DFT results

The reaction Y* + B(CH3)3(g) → [1 B in Y's place]* + Y(CH3)3(g) at a top Y atom (originally bonded to 5 O) on bare bixbyite Y2O3(111) (1.94 nm² cell) was studied in HSE06-D3(BJ)//r²SCAN+rVV10 (remark: not checked against measurements), where its energy of reaction for the conversion equals 6.32 eV.
The reaction Ti* + 2 Zn(CH3)2(g) → [2 Zn in Ti's place]* + Ti(CH3)4(g) at a top Ti atom (originally bonded to 5 O) on bare rutile TiO2(110) (1.15 nm² cell) was studied in HSE06-D3(BJ)//r²SCAN+rVV10 (remark: not checked against measurements; sensitive to the slab's thickness), where its energy of reaction for the conversion equals 3.19 eV.
Within ωB97M-V//r²SCAN+rVV10, the reaction La* + WCl6(g) → [1 W in La's place, with 3 Cl adsorbed]* + LaCl3(g) at a top La atom (originally bonded to 6 O) on bare h-La₂O₃(0001) slab (simulation cell with a 1.20 nm² cross-section parallel to the surface) (remark: not checked against measurements) is found to have an energy of reaction for the conversion of -6.48 eV.
The reaction Si* + 2 Al(C2H5)3(g) → [2 Al in Si's place, with 2 C2H5 adsorbed]* + Si(C2H5)4(g) at a top Si atom (originally bonded to 4 O) on amorphous SiO₂ with 1.4 free OH per nm² (simulation cell with a 1.45 nm² cross-section parallel to the surface) was studied in rev-vdW-DF2//r²SCAN+rVV10 (remark: not checked against measurements; a state may be metastable; another Si also takes a fifth neighbour, which the equation doesn't show; one patch of a glass that a learned potential made; the site is in a strained three-membered ring; the surface is metastable, as it has a lower form), where its energy of reaction for the conversion equals -5.08 eV.